Relaxed structures from a DFT study of interstitial O near the interface of amorphous HfO2 on amorphous InGa3Zn2O8

They can include metastable forms and reference structures, such as a clean host or a free molecule. Learned potentials proposed many of the starting structures, and made any amorphous part.

A periodic cell (Ga30Hf40In10O161Zn20, charge -1, net moment 1 μB), relaxed in HSE06:
261
Lattice="11 0 0 0 11 0 0 0 25.96" pbc="T T T"
O 6.21 8.462 0.028
Ga 0.837 4.88 0.147
O 0.621 1.364 0.404
O 4.229 0.002 0.639
Ga 1.769 9.401 0.557
O 4.476 5.775 0.719
O 10.257 5.888 0.914
O 0.432 8.15 0.857
O 3.391 8.478 0.899
Zn 4.733 1.894 0.976
In 9.768 2.439 1.12
O 7.755 9.967 1.276
O 1.799 5.531 1.633
Zn 7.301 0.858 1.673
O 7.163 5.876 1.695
Zn 7.055 7.992 1.776
In 9.789 9.822 1.861
Zn 5.657 4.609 2.013
O 1.022 10.396 1.961
O 6.204 2.648 2.071
Ga 4.456 9.774 2.063
Ga 1.396 1.292 2.175
O 3.14 2.023 2.182
Ga 0.502 6.798 2.25
O 0.576 3.023 2.411
O 8.988 7.793 2.372
O 9.291 0.895 2.538
O 8.939 3.789 2.517
Ga 8.893 5.683 2.522
In 3.437 6.749 2.47
Zn 2.582 3.836 2.689
O 5.782 0.039 2.87
O 5.174 8.063 2.851
O 1.717 7.869 3.13
O 4.209 4.866 3.331
Zn 7.507 3.024 3.482
O 10.599 5.809 3.528
O 3.33 10.187 3.464
Zn 4.06 1.003 3.729
Ga 1.493 9.669 3.762
Ga 0.123 4.075 3.897
O 10.309 9.639 3.981
O 1.155 0.744 4.109
O 8.207 6.059 4.301
Ga 6.716 10.588 4.366
O 1.866 4.277 4.546
In 9.043 7.977 4.528
In 10.052 0.789 4.594
Ga 5.417 7.796 4.696
O 7.045 8.827 4.657
O 3.458 6.792 4.854
O 6.639 3.571 5.021
O 8.035 0.635 5.145
O 10.276 2.953 5.085
O 3.658 2.101 5.202
Ga 3.477 4.936 5.152
Ga 7.27 5.169 5.562
O 1.618 9.228 5.596
O 5.599 0.221 5.7
O 5.918 6.384 5.717
In 1.935 1.321 6.029
Zn 5.18 2.818 6.105
Ga 2.713 7.893 6.104
O 4.524 8.575 6.301
O 9.742 7.94 6.474
O 10.924 0.376 6.608
Ga 10.601 3.436 6.843
O 4.155 4.446 6.814
Zn 0.058 9.349 6.758
Ga 7.195 0.578 6.88
Ga 4.659 10.281 6.96
O 8.051 5.116 7.239
O 10.666 5.218 7.169
O 3.056 0.034 7.389
O 1.238 2.74 7.363
Zn 5.704 7.212 7.405
O 6.449 2.174 7.471
Ga 9.232 6.553 7.585
O 2.083 7.31 7.71
O 9.364 2.451 7.779
O 8.533 10.662 7.836
O 6.119 10.334 8.071
Ga 9.99 0.741 8.224
O 7.477 7.528 8.216
Zn 0.974 5.797 8.359
In 7.784 3.525 8.645
Ga 4.276 4.629 8.732
O 0.548 9.77 8.692
Ga 7.615 9.291 8.805
O 4.597 6.589 8.868
Ga 2.313 10.365 8.955
Zn 5.474 1.625 9.062
Zn 1.903 2.572 9.137
O 3.879 2.867 9.232
O 10.268 6.832 9.213
Ga 2.89 7.321 9.436
O 6.088 4.567 9.496
O 3.566 9.091 9.461
O 2.43 5.41 9.652
Ga 10.825 8.68 10.028
O 2.078 0.774 10.068
O 9.953 0.916 10.076
O 7.171 2.007 10.061
O 9.031 9.195 10.125
In 6.381 6.554 10.158
O 4.774 0.435 10.324
O 6.465 8.808 10.364
O 8.842 4.162 10.473
O 1.432 7.836 10.626
O 0.923 3.202 10.658
Ga 9.573 5.852 10.678
Ga 4.871 9.693 10.701
Ga 8.334 0.91 10.988
Zn 0.572 0.477 11.171
O 8.153 6.828 11.176
In 3.756 1.831 11.409
Ga 1.818 4.665 11.419
Zn 7.171 3.404 11.568
O -0.001 5.39 11.718
Ga 7.978 8.766 11.656
O 3.53 3.896 11.764
O 5.091 6.631 11.808
O 0.145 9.601 11.867
In 10.227 3.157 11.998
O 7.77 10.62 12.139
O 4.513 9.305 12.407
O 8.389 2.098 12.456
Ga 4.692 5.04 12.529
Ga 1.153 8.038 12.516
O 5.639 1.391 12.61
O 10.954 1.302 12.815
O 2.749 0.877 12.927
O 2.135 6.338 12.883
O 6.254 4.195 13.002
Zn 5.7 7.965 13.194
O 1.275 3.722 13.287
O 7.586 8.202 13.344
O 10.601 7.427 13.439
Zn 10.283 10.441 13.405
Zn 3.472 10.197 13.661
O 9.707 4.218 13.815
Hf 0.251 5.531 13.863
Hf 7.247 0.895 13.988
Hf 1.494 1.927 14.073
O 2.093 8.635 14.097
O 4.292 5.262 14.379
Zn 8.907 7.452 14.534
O 8.835 10.766 14.639
Hf 3.149 6.925 14.732
O 5.653 2.121 14.854
O 4.905 7.941 14.967
Hf 5.773 4.099 15.062
O 0.471 10.834 15.057
O 8.357 2.204 15.302
O 6.05 10.662 15.269
O 1.647 5.657 15.39
O 2.92 2.389 15.518
O 3.26 10.572 15.545
O 7.355 5.132 15.626
O 10.073 5.964 15.621
O 0.27 2.273 15.689
Hf 9.142 4.085 15.813
Hf 9.836 0.88 16.028
O 7.935 7.953 16.144
Hf 1.524 9.493 16.134
Hf 4.542 0.993 16.153
Hf 6.133 8.909 16.411
O 2.656 7.69 16.616
O 10.96 8.137 16.721
Hf 1.756 3.004 17.13
O 5.402 4.051 17.059
O 10.932 4.146 17.083
Hf 0.655 6.233 17.076
O 10.029 10.425 17.452
O 5.912 1.257 17.629
O 5.466 7.239 17.565
O 8.423 4.313 17.734
Hf 9.097 8.532 17.737
O 9.482 1.882 17.84
Hf 6.83 5.656 17.814
O 3.459 1.927 17.905
O 7.435 9.719 17.906
O 4.887 9.771 17.887
O 2.106 10.111 17.895
O 2.149 4.832 18.016
Hf 3.655 8.115 18.423
O 0.999 1.765 18.524
O 8.224 6.883 18.689
Hf 5.247 2.886 18.796
Hf 10.015 3.681 18.908
O 10.736 5.791 18.921
O 1.637 7.538 19
Hf 10.063 0.469 19.191
Hf 6.385 10.982 19.209
Hf 2.648 0.516 19.306
O 6.082 4.787 19.454
O 10.113 8.467 19.539
O 3.814 6.474 19.657
O 6.879 2.133 19.805
Hf 1.756 5.639 19.907
O 4.599 0.965 19.989
O 3.246 9.453 20.082
O 8.353 10.841 20.091
O 0.743 10.818 20.171
O 0.711 3.911 20.321
O 8.846 4.564 20.302
O 9.851 2.104 20.424
O 4.168 3.476 20.433
Hf 9.44 6.543 20.446
Hf 0.934 8.801 20.501
O 6.121 9.785 20.91
O 2.341 1.623 21.117
Hf 4.71 5.363 21.173
Hf 7.544 3.32 21.277
O 0.381 6.821 21.273
O 8.036 7.723 21.325
Hf 0.534 2.293 21.512
O 2.634 5.625 21.734
Hf 8.082 9.673 21.78
Hf 4.354 9.084 21.854
O 10.246 9.483 21.929
Hf 4.185 2.036 21.986
O 6.598 4.957 22
O 5.261 7.221 22
O 2.263 8.47 22.126
O 6.193 2.189 22.515
O 9.098 5.771 22.524
O 4.228 10.996 22.521
O 8.673 2.828 22.893
O 4.205 3.999 22.891
Hf 7.201 6.732 22.954
O 0.462 3.472 23.114
Hf 1.611 6.803 23.057
O 0.402 0.957 23.23
O 7.109 8.776 23.445
O 8.643 10.782 23.467
Hf 10.642 10.17 23.728
Hf 9.662 4.358 23.817
O 3.14 1.731 24.009
O 0.343 8.239 23.973
O 4.227 8.95 24.005
Hf 7.078 2.251 24.408
O 3.069 6.386 24.401
O 0.272 5.815 24.479
O 5.757 6.014 24.467
Hf 3.902 10.885 24.552
O 6.074 0.352 24.719
Hf 1.25 2.185 24.672
Hf 4.112 4.517 24.765
O 8.387 6.79 24.767
O 7.996 4.022 24.966
O 1.893 10.341 24.959
Hf 7.485 9.957 25.116
O 5.391 3.043 25.39
O 2.3 3.846 25.444
Hf 10.17 7.394 25.375
Hf 4.585 7.492 25.359
O 10.646 3.516 25.518
O 9.592 9.455 25.456
Zn 7.214 5.557 25.785
O 8.22 1.387 25.893

A periodic cell (Ga30Hf40In10O161Zn20, charge -2), relaxed in HSE06:
261
Lattice="11 0 0 0 11 0 0 0 25.96" pbc="T T T"
O 6.297 8.447 0.057
Ga 0.864 4.855 0.201
O 0.643 1.328 0.352
Ga 1.821 9.337 0.537
O 4.275 0.016 0.627
O 4.433 5.856 0.647
O 0.58 8.006 0.804
O 3.47 8.494 0.883
Zn 4.829 1.911 1.018
O 10.282 5.826 0.964
In 9.764 2.43 1.099
O 7.779 9.976 1.327
Zn 7.334 0.846 1.694
O 1.845 5.472 1.682
O 7.162 5.768 1.811
Zn 7.095 7.934 1.806
In 9.823 9.825 1.844
O 1.038 10.343 1.91
Ga 4.506 9.742 2.028
Ga 1.429 1.264 2.115
O 3.175 2.001 2.138
O 6.344 2.474 2.207
Ga 0.567 6.754 2.277
O 9.05 7.781 2.304
O 0.609 2.995 2.359
In 3.53 6.695 2.428
O 9.384 0.884 2.517
Ga 8.94 5.61 2.532
O 8.986 3.711 2.602
Zn 2.628 3.789 2.688
Zn 6.026 4.361 2.719
O 5.239 8.03 2.851
O 5.784 10.955 2.864
O 1.784 7.846 3.107
O 4.235 4.817 3.348
O 3.364 10.159 3.412
O 10.64 5.782 3.547
Zn 4.114 0.961 3.662
Ga 1.564 9.641 3.717
Zn 7.882 2.614 3.785
Ga 0.131 4.021 3.855
O 1.224 0.731 4.039
O 10.355 9.623 3.951
O 8.258 6.088 4.279
Ga 6.776 10.584 4.33
O 1.866 4.2 4.538
In 9.126 7.959 4.488
In 10.147 0.727 4.57
O 7.146 8.839 4.63
O 6.601 3.73 4.722
Ga 5.497 7.816 4.689
O 3.48 6.784 4.811
O 8.027 0.864 4.941
O 10.255 2.917 5.047
O 3.727 2.066 5.121
Ga 3.431 4.955 5.14
Ga 7.323 5.197 5.53
O 1.704 9.25 5.554
O 5.701 0.169 5.697
O 5.947 6.379 5.689
In 2.003 1.317 5.965
Zn 5.196 2.925 5.961
Ga 2.775 7.894 6.064
O 4.588 8.575 6.262
O 9.869 7.891 6.398
O 10.981 0.344 6.514
Zn 0.137 9.311 6.711
Ga 10.622 3.414 6.817
O 4.128 4.451 6.775
Ga 7.208 0.662 6.856
Ga 4.724 10.259 6.965
O 10.722 5.192 7.116
O 8.105 5.091 7.178
O 6.439 2.279 7.276
O 1.257 2.678 7.316
O 3.136 0.082 7.358
Zn 5.777 7.166 7.41
Ga 9.28 6.555 7.536
O 2.156 7.263 7.642
O 8.578 10.645 7.592
O 9.338 2.456 7.711
O 7.571 7.571 8.046
Ga 10.003 0.742 8.099
O 6.156 10.415 8.099
Zn 1.049 5.743 8.307
In 7.727 3.537 8.637
O 0.676 9.658 8.587
Ga 4.22 4.625 8.711
Ga 7.673 9.311 8.698
Zn 5.427 1.654 8.905
O 4.64 6.632 8.856
Ga 2.357 10.354 8.89
Zn 1.965 2.437 9.094
O 10.352 6.809 9.14
O 3.898 2.82 9.201
O 3.674 9.133 9.33
O 6.042 4.589 9.353
Ga 2.946 7.327 9.378
O 2.521 5.359 9.568
O 7.26 1.789 9.675
O 10.434 0.884 9.824
Ga 10.901 8.622 9.942
O 9.067 9.128 9.953
O 2.289 0.685 10.139
In 6.339 6.474 10.214
O 8.914 4.174 10.339
O 6.461 8.716 10.28
O 5.083 0.475 10.432
O 0.909 3.294 10.424
Ga 9.673 5.832 10.609
O 1.583 7.82 10.558
Ga 4.903 9.67 10.637
In 10.066 2.535 11.003
O 8.189 6.748 11.089
Zn 0.766 0.154 11.205
Ga 6.966 1.093 11.299
Ga 1.761 4.613 11.406
In 3.817 1.799 11.513
Ga 8.024 8.72 11.497
O 0.114 5.579 11.657
O 0.088 9.422 11.699
O 3.494 3.881 11.79
O 5.105 6.567 11.887
O 7.768 10.557 11.94
O 8.324 2.106 12.268
O 4.464 9.365 12.36
Ga 1.111 8.017 12.488
O 10.867 1.226 12.561
O 5.692 1.467 12.643
Zn 7.956 3.967 12.615
Ga 4.649 4.993 12.65
Zn 9.278 0.251 12.887
O 2.156 6.397 12.921
O 2.58 0.995 12.973
O 1.123 3.757 13.206
O 6.189 4.177 13.203
Zn 5.682 8.025 13.166
O 7.585 8.211 13.209
O 10.601 7.424 13.502
Zn 3.304 10.245 13.565
O 9.273 4.723 13.739
Hf 0.169 5.517 13.806
Hf 1.135 1.981 14.062
O 2.006 8.694 14.102
Hf 6.679 1.177 14.336
Zn 8.89 7.508 14.432
O 4.247 5.247 14.493
O 8.484 0.218 14.703
Hf 3.107 6.939 14.719
O 4.914 7.956 14.964
O 10.314 2.539 15.128
O 5.056 2.096 15.236
O 7.524 2.817 15.194
O 0.436 0.127 15.26
Hf 5.762 4.07 15.271
O 1.591 5.712 15.35
O 5.905 10.652 15.418
O 3.145 10.553 15.463
O 2.224 2.442 15.682
O 10.092 5.916 15.732
Hf 9.057 4.155 15.785
O 7.181 5.37 15.846
Hf 9.752 0.863 16.044
O 8.018 8.137 16.062
Hf 1.459 9.565 16.119
Hf 6.135 8.836 16.414
Hf 4.4 0.666 16.51
O 2.618 7.733 16.63
O 10.956 8.164 16.748
O 0.02 3.998 17.113
Hf 0.669 6.266 17.05
O 5.349 4.113 17.271
Hf 1.841 3.117 17.431
O 10.009 10.408 17.505
O 5.467 7.29 17.647
O 8.423 4.311 17.738
O 5.981 1.229 17.756
O 9.43 1.865 17.831
Hf 9.091 8.535 17.767
O 4.785 9.835 17.755
Hf 6.796 5.649 17.905
O 2.156 10.203 17.865
O 3.485 1.913 18.023
O 2.233 5.021 18.03
O 7.378 9.664 18.014
Hf 3.619 8.146 18.428
O 0.954 1.705 18.598
O 8.225 6.89 18.692
Hf 5.301 2.859 18.904
Hf 9.999 3.674 18.884
O 10.744 5.793 18.897
O 1.646 7.611 19.057
Hf 10.131 0.49 19.201
Hf 6.492 0.02 19.334
Hf 2.656 0.48 19.426
O 6.162 4.723 19.625
O 10.111 8.46 19.586
O 3.837 6.526 19.727
O 6.951 2.11 19.897
Hf 1.769 5.706 19.933
O 4.638 0.965 20.07
O 3.299 9.489 20.093
O 0.791 3.904 20.225
O 0.771 10.785 20.218
O 8.435 10.843 20.159
O 8.871 4.571 20.303
O 9.87 2.131 20.438
Hf 9.452 6.542 20.445
O 4.16 3.484 20.486
Hf 0.903 8.794 20.581
O 6.182 9.804 21.016
O 2.336 1.649 21.163
Hf 7.559 3.383 21.318
Hf 4.715 5.371 21.25
O 0.385 6.802 21.292
O 8.056 7.719 21.349
Hf 0.536 2.373 21.527
O 2.628 5.606 21.76
Hf 8.158 9.656 21.845
Hf 4.379 9.085 21.884
Hf 4.191 2.058 22.047
O 10.3 9.476 21.986
O 6.6 4.966 22.108
O 5.301 7.234 22.064
O 2.284 8.453 22.15
O 4.205 0.005 22.532
O 6.196 2.205 22.543
O 9.127 5.759 22.496
O 8.654 2.9 22.96
O 4.218 4.028 22.954
Hf 7.263 6.713 23.002
O 0.429 3.534 23.123
Hf 1.624 6.78 23.097
O 0.427 0.977 23.226
O 8.721 10.782 23.521
O 7.285 8.726 23.555
Hf 10.714 10.175 23.791
Hf 9.609 4.441 23.933
O 3.145 1.738 24.03
O 0.315 8.202 23.984
O 4.29 8.979 24.005
Hf 7.094 2.228 24.422
O 3.124 6.416 24.361
O 0.312 5.807 24.54
O 5.829 6.001 24.507
Hf 3.91 10.893 24.567
O 6.09 0.336 24.69
Hf 1.25 2.224 24.655
O 8.493 6.486 24.793
Hf 4.141 4.541 24.854
O 1.898 10.274 24.929
O 8.033 3.907 25.149
Hf 7.538 10.011 25.181
Hf 4.661 7.498 25.347
O 5.423 3.037 25.426
Hf 10.187 7.365 25.429
O 10.672 3.505 25.535
O 2.32 3.854 25.461
O 9.65 9.426 25.532
O 8.25 1.267 25.862
Zn 7.129 5.42 25.908

A periodic cell (Ga30Hf40In10O161Zn20, charge +2), relaxed in HSE06:
261
Lattice="11 0 0 0 11 0 0 0 25.96" pbc="T T T"
Ga 0.891 4.858 0.19
O 0.636 1.319 0.352
Ga 1.829 9.34 0.553
O 4.524 5.75 0.734
O 4.3 10.99 0.657
O 0.593 8.009 0.802
O 10.288 5.838 0.944
O 3.474 8.464 0.911
Zn 4.771 1.894 0.984
In 9.742 2.444 1.076
O 7.718 9.959 1.32
Zn 7.292 0.852 1.7
O 1.836 5.501 1.693
O 7.196 5.859 1.707
Zn 7.099 7.963 1.773
In 9.783 9.823 1.836
O 1.023 10.353 1.928
Ga 1.393 1.285 2.1
O 6.23 2.619 2.138
Zn 5.71 4.58 2.079
Ga 4.503 9.775 2.086
O 3.145 2.014 2.162
Ga 0.512 6.771 2.274
O 9.054 7.784 2.341
O 0.581 3.014 2.362
In 3.463 6.761 2.447
O 9.343 0.871 2.46
Ga 8.905 5.614 2.53
O 8.923 3.729 2.55
Zn 2.61 3.826 2.675
O 5.222 8.073 2.847
O 5.769 0.054 2.967
O 1.71 7.865 3.152
O 4.214 4.88 3.359
O 3.341 10.171 3.465
Zn 7.562 2.882 3.608
O 10.595 5.787 3.555
Zn 4.041 1.017 3.676
Ga 1.51 9.678 3.709
Ga 0.131 4.047 3.851
O 10.263 9.657 3.996
O 1.159 0.763 4.052
O 8.175 6.056 4.296
Ga 6.748 10.668 4.444
In 10.07 0.802 4.476
In 9.024 7.964 4.476
O 1.866 4.185 4.565
Ga 5.447 7.894 4.68
O 7.082 8.905 4.686
O 3.424 6.85 4.84
O 8.012 0.981 4.931
O 10.208 2.956 5.012
O 6.607 3.57 5.088
Ga 3.41 5.02 5.123
O 3.693 1.948 5.269
Ga 7.183 5.21 5.541
O 1.579 9.329 5.564
O 5.869 6.463 5.705
O 5.856 0.276 5.939
In 1.864 1.359 5.964
Ga 2.689 8 6.024
Zn 5.065 2.929 6.125
O 4.494 8.708 6.242
O 10.766 0.37 6.538
O 9.657 7.927 6.452
Zn 10.941 9.362 6.586
Ga 7.433 1.143 6.741
Ga 10.362 3.4 6.773
O 4.034 4.534 6.811
Ga 4.639 10.417 6.945
O 0.99 2.693 7.294
O 10.448 5.147 7.26
O 7.876 5.18 7.277
O 2.975 0.08 7.365
Zn 5.578 7.279 7.379
O 6.281 2.332 7.571
O 9.024 2.329 7.582
Ga 9.061 6.602 7.58
O 1.966 7.408 7.609
O 8.255 10.776 7.773
Ga 9.877 0.634 8.19
Zn 0.853 5.89 8.195
O 7.333 7.612 8.225
O 5.725 10.197 8.435
O 0.282 9.876 8.619
In 7.628 3.629 8.703
Ga 4.112 4.706 8.712
Ga 7.471 9.369 8.763
Ga 2.069 10.416 8.826
O 4.472 6.737 8.882
Zn 1.653 2.716 9.015
O 3.67 2.904 9.14
Zn 5.362 1.775 9.176
O 10.085 6.918 9.184
Ga 2.744 7.405 9.323
O 5.884 4.652 9.509
O 2.316 5.456 9.508
O 3.288 9.214 9.53
Ga 10.624 8.717 9.95
O 1.85 0.824 9.959
O 9.807 1.015 10.034
O 8.839 9.34 10.114
Ga 4.891 9.926 10.095
O 7.063 2.099 10.15
In 6.234 6.636 10.158
O 8.722 4.194 10.491
O 1.25 7.825 10.451
O 6.296 8.824 10.511
O 4.737 0.645 10.608
O 0.967 3.223 10.725
Ga 9.433 5.901 10.652
Ga 8.209 0.941 11.001
Zn 0.378 0.518 11.144
In 3.256 1.974 11.13
O 8.024 6.892 11.166
Ga 1.741 4.874 11.332
O 10.88 5.454 11.642
Zn 7.194 3.475 11.697
O 3.389 3.981 11.676
Ga 7.839 8.837 11.681
O 0.06 9.625 11.739
In 10.237 3.148 12.044
O 5.186 6.582 11.988
O 7.603 10.694 12.218
Ga 1.156 8.024 12.316
O 4.277 9.73 12.275
O 8.369 2.065 12.514
Ga 4.61 4.96 12.534
O 2.057 6.311 12.675
O 0.109 1.348 12.906
O 2.903 1.1 12.974
O 5.96 3.846 13.053
O 5.181 9.635 13.063
O 1.164 3.879 13.285
O 7.763 8.232 13.404
Zn 10.409 10.376 13.413
Zn 6.158 7.292 13.491
O 10.702 7.574 13.458
O 2.381 8.625 13.601
O 9.563 4.304 13.678
Hf 0.16 5.617 13.791
Zn 2.579 10.463 13.915
Hf 7.459 0.814 14.133
Hf 1.751 2.252 14.096
O 4.205 5.324 14.336
Hf 3.157 7.04 14.643
Zn 9.146 7.693 14.641
O 8.983 10.678 14.718
O 5.753 1.861 14.92
O 5.04 7.863 14.932
O 0.56 10.473 14.978
Hf 5.282 3.807 15.177
O 1.603 5.854 15.25
O 8.615 2.118 15.296
O 6.278 10.486 15.323
O 3.173 2.937 15.444
O 7.022 4.93 15.528
Hf 8.852 4.154 15.631
O 10.003 5.885 15.557
O 3.076 10.727 15.717
O 0.749 1.928 15.783
Hf 10.083 0.832 16.048
O 8.039 7.83 16.197
Hf 4.799 0.562 16.334
Hf 6.251 8.75 16.44
O 2.714 7.859 16.514
Hf 1.352 9.444 16.525
O 10.916 7.946 16.795
O 10.983 3.973 16.942
Hf 0.578 6.003 17.001
Hf 1.952 2.947 17.202
O 5.338 3.978 17.173
O 10.413 10.327 17.442
O 8.444 4.283 17.617
O 5.507 7.203 17.616
O 4.89 9.803 17.6
O 6.113 1.195 17.732
O 9.599 1.734 17.83
Hf 6.799 5.555 17.833
O 3.587 1.789 17.875
O 2.159 4.839 17.935
Hf 9.129 8.426 17.861
O 7.519 9.66 17.979
O 2.205 9.999 18.149
Hf 3.683 8.115 18.451
O 1.138 1.697 18.59
O 8.235 6.802 18.714
Hf 10.069 3.602 18.822
Hf 5.342 2.794 18.877
O 10.76 5.726 18.872
O 1.719 7.555 19.051
Hf 10.256 0.412 19.238
Hf 6.625 0.024 19.359
Hf 2.783 0.504 19.419
O 6.158 4.712 19.486
O 3.853 6.387 19.618
O 10.159 8.421 19.6
O 7.032 2.087 19.88
Hf 1.813 5.641 19.895
O 4.742 0.949 20.029
O 3.585 9.408 20.081
O 8.547 10.796 20.142
O 0.78 3.886 20.237
O 8.889 4.468 20.193
O 0.885 10.769 20.271
O 9.975 2.061 20.399
O 4.231 3.43 20.459
Hf 9.488 6.428 20.458
Hf 0.957 8.753 20.59
O 6.3 9.811 21.012
O 2.429 1.631 21.158
Hf 4.743 5.327 21.189
Hf 7.65 3.319 21.346
O 0.431 6.75 21.274
O 8.148 7.67 21.35
Hf 0.617 2.331 21.524
O 2.682 5.585 21.723
Hf 4.502 9.066 21.888
Hf 8.244 9.612 21.857
O 6.633 4.917 22.016
O 5.355 7.186 21.992
O 10.379 9.451 21.988
Hf 4.257 2.034 22.068
O 2.359 8.42 22.104
O 9.129 5.618 22.412
O 6.261 2.173 22.537
O 4.276 10.981 22.542
O 4.253 3.991 22.919
Hf 7.274 6.672 22.944
O 8.73 2.818 22.966
O 0.495 3.497 23.121
Hf 1.689 6.761 23.079
O 0.486 0.953 23.226
O 7.281 8.701 23.503
O 8.771 10.739 23.527
Hf 10.773 10.163 23.801
Hf 9.675 4.395 23.906
O 3.2 1.72 24.044
O 0.402 8.197 23.982
O 4.319 8.927 24.029
Hf 7.125 2.205 24.432
O 3.156 6.367 24.395
O 0.354 5.788 24.506
O 5.835 5.974 24.48
Hf 3.95 10.858 24.567
O 6.11 0.306 24.695
Hf 1.291 2.205 24.663
O 8.563 6.497 24.68
Hf 4.169 4.497 24.807
O 1.933 10.278 24.952
O 8.072 3.904 25.108
Hf 7.549 9.966 25.154
O 5.444 3.012 25.413
Hf 10.24 7.353 25.393
Hf 4.677 7.464 25.37
O 10.71 3.499 25.534
O 2.358 3.837 25.483
O 9.663 9.398 25.54
Zn 7.251 5.486 25.806
O 8.237 1.267 25.89
O 6.339 8.382 25.954
